DFT results

low-density amorphous InGaZnO4 (4.75 g/cm³), 11 non-hydroxyl O atoms (those within 4 Å of the defect) at interstitial H (charge -1; as a hydroxyl; nearest metals In at 2.6 Å, Zn at 2.7 Å, In at 2.7 Å, Ga at 3.0 Å and Ga at 3.1 Å) / r2SCAN meta-GGA (remark: not checked against measurements; a learned potential made the glass; metals trap two of the electrons, and in HSE06 such forms are almost never as stable as charge +1; without the cell's charged background, about 0.2 eV higher per unit of positive charge) / mean O 1s ΔBE (initial state, same atoms, defective minus defect-free) -0.13 eV